First-principles data

r2SCAN+rVV10 predicts that a loss peak (mostly the O-H stretch of OH bonded to Hf; the higher in wavenumber of 2 such) in the infrared difference spectrum (after less before, reacting groups only, field normal to the surface, 20 cm-1 line width) of the step Hf-O-H* + AlMe3 → Hf-O-AlMe2* + CH4 (earlier: HfCl4 binds at O-H and loses Cl as HCl, then H2O replaces the grafted group's Cl with OH, releasing HCl (three times)) on α-cristobalite SiO2(101) with 4.9 single silanols per nm² (1.6 nm² cell) (remark: not checked against measurements; the product may have lower forms) has an I_IR lost per cell (one line of equal height) of 100 km/mol.
PBEsol ΔSCF on r2SCAN+rVV10 geometries gives an O atom (in a molecule with no bond to the surface; bonded to C and Si; accepting an H bond from O; one of 3 alike) of intact adsorbed SiPh(OMe)3 on hydroxylated α-Al₂O₃(0001) surface with 15.3 bridging OH groups per nm² (at a coverage of 0.73/nm²) (remark: not checked against measurements) a core-level O 1s binding-energy shift (relative to O bonded to C and Si in gaseous SiPh(OMe)3) of -0.38 eV.
r²SCAN gives Ag at the Σ7 (321)[-111] symmetric tilt grain boundary in fcc Rh (substituting on the most compressed Rh site, one solute atom per 0.81 nm²) (remark: this method missed its lab check) an energy of the segregated solute minus that of the solute on a substitutional site in bulk Rh of 0.06 eV.
GGA-PBEsol gives a kink in the A step (close-packed, with a square microfacet) on the (111) surface of Al (space group Fm-3m) (unreconstructed, from the vicinal (659) surface with kinks 9.9 Å apart and terraces 9.4 Å wide, for the Al atom with 8 neighbours within 3.41 Å) an outward displacement from the bulk position normal to the vicinal surface of -0.02 angstrom and a mean bond strain with respect to the bulk crystal of -0.2 %.
r²SCAN predicts that an O atom (bonded to 2 In and 1 Ga; 3.11 Å from the defect) at an O vacancy (charge +2; the missing O was bonded to 2 In, 1 Ga and 1 Zn; nearest metals Zn at 2.2 Å, Ga at 2.3 Å, In at 2.5 Å, In at 2.5 Å and Ga at 3.2 Å) in amorphous In-Ga-Zn oxide (In:Ga:Zn = 4:1:1) (remark: not checked against measurements; a learned potential made the glass; includes a lasting rearrangement of the glass; without the cell's charged background, about 0.2 eV higher per unit of positive charge; with the core hole its sign may differ) has an initial-state oxygen 1s core-electron binding energy minus its mean value in the film without defects of 0.21 eV and an initial-state oxygen 1s core-electron binding energy minus that of the same atom without the defect of 0.10 eV.
r²SCAN gives a Ga atom (bonded to 5 O; to 4 O without the defect; 3.22 Å from the defect) at an O vacancy (charge +2; the missing O was bonded to 1 In, 2 Ga and 1 Zn; nearest metals In at 1.9 Å, Ga at 2.2 Å, Zn at 2.2 Å, Ga at 2.3 Å and Zn at 2.9 Å) in amorphous indium gallium zinc oxide with an atomic ratio of In:Ga:Zn = 2:1:1 (remark: such values missed their lab check; a learned potential made the glass) a ⁷¹Ga quadrupole coupling C_Q (eQV_zz/h) of -15.3 MHz and a quadrupolar asymmetry parameter η_Q of 0.89.
r2SCAN+rVV10 predicts that a B1-MgO/B1-BeO (111) superlattice (1 then 1 cation planes, unstressed, s.g. R3, a ≤ b ≤ c in pseudocubic axes) (remark: not checked against measurements; the rock-salt cell is probably only metastable; functionals disagree on whether it's polar; the structure is a saddle, not a minimum) has a site-averaged Mg polar displacement δ_a of 0.024 angstrom, a mean Mg polar displacement ⟨u_b⟩ of 0.024 angstrom, an average c-axis polar displacement of magnesium atoms of 0.024 angstrom and a P_ionic from formal oxidation states of 11.0 μC/cm2.
GGA-PBEsol predicts that Sr₄Hf₃O₁₀ in the Ruddlesden-Popper structure (P21/c phase under 0% (001) epitaxial strain, Ruddlesden-Popper aristotype axes chosen so that a ≤ b) (remark: not checked against measurements; the Ruddlesden-Popper cell can't hold tilts that may lower it) has an a of 4.079 angstrom, a unit cell parameter b of 4.079 angstrom, a c-axis lattice constant of 28.902 angstrom, a V/Z of 240.42 Å3, an average bond angle at the anions bridging octahedra of 157.7 degrees and a largest deviation of α, β or γ from 90° of 0.3 degrees.
HSE06 on r2SCAN geometries predicts that an O atom (bonded to 3 In and 1 Zn; 3.51 Å from the defect) at interstitial H (charge -1; as a hydroxyl; nearest metals In at 2.4 Å, In at 2.5 Å, Zn at 2.6 Å, In at 2.7 Å and In at 2.8 Å) in amorphous oxide of In and Zn in the atomic ratio 2:1 (remark: such values missed their lab check; a learned potential made the glass; it may ionize in a larger cell; metals trap two of the electrons, and in HSE06 such forms are almost never as stable as charge +1; includes a lasting rearrangement of the glass) has a ¹⁷O QCC (C_Q) of 1.45 MHz.
DD-r2SCAN predicts that a defect pair of a C vacancy defect and P substituting for Si in 4H-CSi (carbon and silicon sites both quasi-cubic, net magnetic moments of 1 and 0 μB for charge states +2 and +1 respectively, charge state +1 in a metastable configuration) (remark: such values missed their lab check) has a vertical emission energy for recombination of a conduction band electron with the defect in charge state +2 of 1.88 eV, a vertical photoionisation energy for electron release from charge state +1 of 2.80 eV, an E_em^vert (h⁺ capture, initial q = +1) of 0.70 eV and a vertical photoionization energy for hole emission from charge state +2 of 1.62 eV.
ωB97M-V/SMD//B3LYP-D4 predicts that the NH₃-aided aqueous reaction of water with the WO₃ model cluster WO₂(OH)-OWO₂OH that breaks the W–O bond (3 additional explicit water molecules, 1 M etchant, hydrolysis) (remark: this method missed its lab check; the vibrations don't confirm a saddle; the metal has fewer neighbors than in many solids, so may react far more easily than its film; the metal may hold too few waters; ωB97M-V's barriers on metals are below measured ones; forms with a further bridge, which can be much lower, were left out) has an overall free-energy barrier ΔG‡ (25 °C, largest climb from the reactants or any earlier minimum) of 44.1 kJ/mol and a common logarithm of the transition-state theory (TST) rate per bond per second in 1 molar etchant at 25 °C of 5.1.
r2SCAN+rVV10 gives wurtzite-type AlN with calcium substituted on 8.33% and titanium on 8.33% of the cation sites ((0001) layer, +3% biaxial strain, one quasi-random Al₄₀Ca₄Ti₄N₄₈ structure, lowest polarization-inversion path found with no constraint on the path, 48 formula units) a V_TS per cation of 22.83 Å3, a saddle-point c/a ratio of 1.500 and a calculated electronic band gap (at the transition state) of 1.9 eV.
rev-vdW-DF2 gives Ni(CO) adsorbed on Ni-precovered (15.6 nm⁻²) Si-terminated NiSi₂(111) (simulation cell of 1.15 nm² in the surface plane) a shortest nickel-nickel bond from adsorbate to surface of 2.31 angstrom, a shortest interfacial Ni–Si bond, adsorbate Ni to surface Si of 2.72 angstrom, a d_Ni–C of the adsorbed species of 1.75 angstrom and a d_C–O of the adsorbed species of 1.15 angstrom.
r2SCAN-D4//ωB97X-D3(BJ) predicts that the gas-phase ion-pair formation e⁻ + YH(NEtMe)2 → Y(NEtMe)2⁺ (rearranged) + H⁻ + e⁻ (remark: not checked against measurements) has a thermochemical threshold at 0 K of 7.11 eV.
rev-vdW-DF2 predicts that an adatom of Si on free-standing monolayer InSe (remark: the same atoms are lower as another defect; not checked against measurements) has a binding energy of the free neutral atom to the sheet (positive if bound) of 1.73 eV.
r2SCAN + transition-state theory with a kT/h prefactor predicts that a regular Si-O bond near the interface of amorphous Y2O3 on amorphous SiO2 (0.7 Å into the amorphous SiO2 from interface 1, total charge 0, reaction: Si-O + H2 → Si-H + H-O) (remark: one path at one site in one model; may include a change elsewhere in the stack; not checked against measurements) has a log10 of the forward rate constant (s⁻¹) from the ZPE-corrected barrier at 125 °C of -4.0, a log10 of the forward rate constant (s⁻¹) from the ZPE-corrected barrier at 400 °C of 3.1, a zero-point-corrected log10 of the reverse reaction rate in s⁻¹ at 125 °C of -3.1 and a zero-point-corrected log10 of the reverse reaction rate in s⁻¹ at 400 °C of 3.7.
r2SCAN+rVV10 predicts that a CuInP2S6-type monolayer of CuYP2Se6 (uniform polarization reversal at fixed lattice) (remark: not checked against measurements) has a switching energy barrier of 36.42 meV per 10-atom cell.
HSE06-D3(BJ)//r2SCAN+rVV10 gives the etch step H2O2(g) → H2O (near the surface, with no covalent bond to it) + O (on the site's neighbour Si and a further Si), with the surface's Si-Si parted (the first reaction of H2O2 near the Si-Si back bond of (*Si)2(*SiH)SiH; biaxially strained by +2%) on Si(100)-2×1 with the dangling bond of every dimer atom saturated by one H (periodic slab with a lateral area of 1.23 nm²) (remark: not checked against measurements) an energy of adsorption before reaction (negative = favourable) of -0.27 eV and an energy of the product state with respect to the non-interacting reactants of -4.97 eV.
HSE06//r2SCAN+rVV10 predicts that bare tetragonal SrTiO₃(001), SrO-ended, after 5.0 O per nm² were each replaced by 2 Br (lateral cell area of 1.21 nm²) (remark: a rebuilt layer, which a real surface needn't reach) has an E_v of the slab's upper half relative to E_vac of -6.52 eV and a lowest empty level of the top half of the slab, measured from vacuum of -2.94 eV.
r²SCAN predicts that Ge at the coincidence interface of Rh(111) with Ti-terminated TiN(111) (one solute atom per 1.00 nm², matched at 16:13 surface cells, rotated by 13.9°, TiN strained by -0.4% and -0.4%) (remark: this method missed its lab check; an idealized interface, with no sites tried inside the TiN; the conductor would break within itself first) has a solute-induced change in the work of separation per solute atom in the Rice-Wang model, solute on the TiN side after fracture (negative = embrittling) of 0.08 eV and a ΔW_sep (solute on the TiN fracture surface) of 0.01 J m-2.
HSE predicts that Ga on Al's site next to interstitial N in wurtzite AlN (space group P63mc) (charge +1, spin 1, about Cs symmetry, nucleus: Al with 4 N at 1.86 to 1.90 Å, 5.28 Å from the atom with the most spin, mean of 2 alike) (remark: the isotropic part lacks core polarization) has a ²⁷Al Fermi contact coupling A_iso of 4.62 MHz and a ²⁷Al anisotropic hyperfine constant b (A∥ = a + 2b) of 0.47 MHz.
DD-r2SCAN gives a defect pair of a substitutional C dopant and a substitutional Bi dopant in alpha-Ge (spin-polarized, total moment 0 μB at charge state +1 and 1 μB at charge state 0) (remark: from an extrapolated curve; such values missed their lab check) a Franck–Condon relaxation energy in charge state 0 after a vertical transition from charge state +1 of 0.17 eV and a S (q = 0, from the q = +1 geometry) of 14.
RPBE//rev-vdW-DF2 predicts that the reaction MoH2Cp2* → MoH2(Cp)* + (Cp)* on Si-terminated tetragonal MoSi2(112) precovered with 19.4 Mo per nm² (simulation cell of 1.65 nm² in the surface plane) (remark: the surface itself rearranges; the clean surface's value is doubtful; DFT didn't follow the whole path) has a change in transition-state energy from the clean surface, with both energies relative to the gas of -2.68 eV.
r²SCAN gives Cl trapped at a vacancy of Si in Pd2Si (space group P-62m) (the lowest of the inequivalent Si sites, Cl next to 9 Pd) a shortest Cl-Pd interatomic distance of 2.47 angstrom and an off-center displacement of Cl from the vacancy at the nearest ideal Si site of 0.00 angstrom.
ωB97X-D3(BJ) gives the homogeneous gas-phase protolytic reaction between GeCl₄ and CH₃CH₂OH producing GeCl₃OCH₂CH₃ and HCl an entropy of reaction at 298 K and 1 bar of -7.4 J/(mol K) and a zero-point energy correction to the reaction enthalpy of -9.9 kJ/mol.
transition-state theory on r2SCAN+rVV10 predicts that the reaction Si2H6(g) → Si2H5* + H* (dissociative adsorption; Si2H5 goes to the P atom and H to the Ge atom) at the two atoms of one dimer (bare Ge and bare P) on clean Ge(001)-2×1 (2.56 nm² cell) (remark: this method missed its lab check on barriers) has a decadic logarithm of the rate per available site in 1/s, from the gas phase over the barrier, at 1 Torr and 300 °C of 1.7, a decadic logarithm of the rate per available site in 1/s, from the gas phase over the barrier, at 1 Torr and 400 °C of 1.7, a decadic logarithm of the rate per available site in 1/s, from the gas phase over the barrier, at 1 Torr and 500 °C of 1.6, a log10[k(300 °C)/s⁻¹], starting from the adsorbed state of 8.4, a log10[k(400 °C)/s⁻¹], starting from the adsorbed state of 8.9 and a log10[k(500 °C)/s⁻¹], starting from the adsorbed state of 9.3.
r2SCAN with semicore states predicts that an O atom (bonded to 4 In at 2.12 to 2.62 Å) in amorphous oxide of In and Zn in the atomic ratio 5:1 (defect-free, melt-quenched sample 3) (remark: such values missed their lab check; a learned potential made the glass) has a ¹⁷O QCC (C_Q) of 3.72 MHz.
r2SCAN-D4/SMD//B3LYP-D4 gives the aqueous cleavage of the Al-P bond of AlCl2(H2O)-PH2 (a cluster model of AlP) by HBr (3 further explicit waters, etchant at 1 mol/L, its parts already together, a path on which the metal first binds the new group) (remark: this method missed its lab check; the change with temperature is unreliable; the metal has fewer neighbors than in many solids, so may react far more easily than its film; the metal may hold too few waters; ωB97M-V's barriers on metals are below measured ones) a log10 of the pseudo-first-order Eyring rate constant per bond in s⁻¹ at 80 °C and 1 mol/L preassociated etchant of 5.8.
r²SCAN predicts that Hf-doped ZnO (P63mc, 6.25% of Zn sites substituted, 2.6×10²¹ cm⁻³) (neutral impurities periodically arranged on sites of 3m symmetry, cell dimensions from r2SCAN for the undoped crystal) (remark: not checked against measurements; another form is close in energy, and other methods may prefer it) has a largest distance from Hf to a nearest neighbor of 2.204 angstrom, an off-centre displacement of hafnium of 0.33 angstrom and an average relative lattice constant change expected on relaxing the supercell of 1.200 %.
HSE06 on r2SCAN geometries predicts that an O atom (bonded to 1 In and 3 Zn; 3.12 Å from the defect) at an O vacancy holding two H (charge 0; as two H on metals; the missing O was bonded to 4 Zn; nearest metals Zn at 1.9 Å, Zn at 1.9 Å, Zn at 1.9 Å, Zn at 2.2 Å and Ga at 3.5 Å) in amorphous indium gallium zinc oxide with an atomic ratio of In:Ga:Zn = 5:1:6 (remark: such values missed their lab check; a learned potential made the glass) has a ¹⁷O QCC (C_Q) of -1.27 MHz.
HISS gives a native Zr interstitial in baddeleyite (O₂Zr) (spin-polarized, total moment 0 μB at charge state +4 and 1 μB at charge state +3) (remark: an unsure charge correction; such values missed their lab check) a Franck–Condon relaxation energy in charge state +4 after a vertical transition from charge state +3 of 0.90 eV, a S (q = +4, from the q = +3 geometry) of 16, an accepting-mode phonon energy ħΩ for charge state +4, along the +4/+3 configuration coordinate of 49 meV, a Franck–Condon relaxation energy in charge state +3 after a vertical transition from charge state +4 of 0.92 eV, a S (q = +3, from the q = +4 geometry) of 16 and an accepting-mode phonon energy ħΩ for charge state +3, along the +4/+3 configuration coordinate of 49 meV.
r²SCAN predicts that a Si vacancy near the interface of nitrided SiO2 on the polar faces of 4H-SiC (5.8 Å into the 4H-SiC from interface 1, the Si face, (0001), of 4H-SiC against nitrided SiO2, at a site bonded to 4 C) (remark: one site in one model; one charge is only metastable; the same calculation in HSE06 missed its lab check) has a defect level (-2/-3) above E_V of 4H-SiC of 2.73 eV.